Computed values

Cs2BaZn2Se4 (space group C2/m) was studied in PET-OMAD-S (machine-learned potential), where its volume per atom equals 32.5 Å3/atom. Within HSE06 hybrid DFT, orthorhombic Y-In compound YIn (space group Cmcm) (remark: doubtful: it relaxed to a cell whose proportions differ from the given one's by over 8%) is found to have a calculated bandgap of 0.00 eV. orthorhombic titanium oxide (Ti3O) (space group Cmcm) was studied in HSE06 hybrid DFT, where its calculated bandgap equals 0.00 eV. tetragonal Sc-Pt-Pd compound Sc2PtPd (space group P4/mmm) was studied in GGA-PBEsol, where its lowest q = 0 optical phonon frequency ν_opt (minus sign if imaginary) equals 81.84 cm-1.